First-principles data

HgBr (I4/mmm), +3.38% shear strain between [110] and [001] by r²SCAN+rVV10 -> calculated band gap 2.17 eV